Simulation summary

DFT (PBEsol) predicts that thortveitite (scandium pyrosilicate) ((100) in-plane biaxial strain of +1.5%) has a low-frequency dielectric constant of 10.8.
DFT (PBEsol) gives GaAlN2 (space group P4/mmm) a low-frequency dielectric constant of 30.4.
DFT (PBEsol) gives Mg6SnO8 (space group Fm-3m) a low-frequency dielectric constant of 10.3.
DFT (r2SCAN) gives CuAlGaS3Br (space group Cm) (+4.5% shear strain between [001] and [010]) a low-frequency dielectric constant of 7.6.
DFT (r2SCAN) predicts that Rb2TiBr2Cl4 (space group I4/mmm) has a low-frequency dielectric constant of 7.6.
r²SCAN+D3(BJ)-ATM gives CaGaAsO (space group P63mc) a low-frequency dielectric constant of 12.8.
DFT (PBEsol) gives Sr2LaAgF8 (space group I4/mmm) (on the lattice of Ca2LaAgF8) a low-frequency dielectric constant of 7.0.
DFT (PBEsol) gives Cs2LiInF6 (space group P-3m1) a low-frequency dielectric constant of 10.1.
DFT (r2SCAN) gives KSbO2 (space group C2/c) a low-frequency dielectric constant of 10.0.
DFT (PBEsol) gives scandium orthovanadate (space group P2/c) a low-frequency dielectric constant of 38.0.
DFT (r2SCAN) predicts that Sc2S3 (space group R-3) has a low-frequency dielectric constant of 18.8.
DFT (PBEsol) gives Sr4Sb2O (space group I4mm) (uniaxially strained by +1% along [001]) (remark: doubtful) a low-frequency dielectric constant of 21.4.
DFT (PBEsol) predicts that SrCP2 (space group R-3m) (remark: doubtful) has a low-frequency dielectric constant of 15.2.
DFT (PBEsol) predicts that In2GaAlP4 (space group I-4) has a low-frequency dielectric constant of 12.8.
DFT (PBEsol) gives Sr4SnSi2GeO12 (space group P1) a low-frequency dielectric constant of 10.5.
DFT (PBEsol) gives CdIn2SiO6 (space group R-3) a low-frequency dielectric constant of 15.4.
DFT (r2SCAN) predicts that LiGaSeS (space group I212121) ((001) in-plane biaxial strain of -1.5%) has a low-frequency dielectric constant of 7.7.
DFT (PBEsol) gives YInF6 (space group Fm-3m) a low-frequency dielectric constant of 5.8.
DFT (PBEsol) predicts that Sc3AlO6 (space group R-3) has a low-frequency dielectric constant of 13.8.
DFT (r2SCAN) gives CsRbAgSb (space group Ama2) (+3% biaxial strain in the (001) plane) a low-frequency dielectric constant of 12.1.
r²SCAN+D3(BJ) gives BaSr5Si2O10 (space group Fmm2) a low-frequency dielectric constant of 21.5.
DFT (PBEsol) gives CsCaP (space group P4/nmm) ((001) in-plane biaxial strain of +0.5%) a low-frequency dielectric constant of 13.1.
r²SCAN+D3(BJ) predicts that NaAgO2 (space group C2/c) has a low-frequency dielectric constant of 7.4.
Experiment gives unstrained SiO2 (phase not stated) a static permittivity of 3.9. DFT (r2SCAN) gives silicon(IV) oxide (space group C2221) (uniaxially strained by +1.5% along [001]) a low-frequency dielectric constant of 3.8.